{"compound": "OH-terminated amorphous HfO2 (6.7 OH nm⁻²)", "system": "reaction O-H* + HfCl4 → O-HfCl3* + HCl at a full inhibitor layer of pinacolborane (bound by HBpin + H* → BC6H12O2* + H2; 3.3 per nm²), 1.19 nm² supercell, gas pressure 10 Pa", "method": "transition-state theory on HSE06-D3(BJ)//r2SCAN+rVV10", "remark": "not checked against measurements; from a constrained structure, not a true saddle; includes a rearrangement of the surface; one patch of a glass that a learned potential made; other bonds change too; the separated products may be too high; the true top may be higher; with estimated vibrations", "log10 of the net rate per site in s⁻¹, ignoring competing reactions (150 °C)": -18.3, "log10 of the net rate per site in s⁻¹, ignoring competing reactions (250 °C)": -15.1, "log10 of the net rate per site in s⁻¹, ignoring competing reactions (350 °C)": -12.8}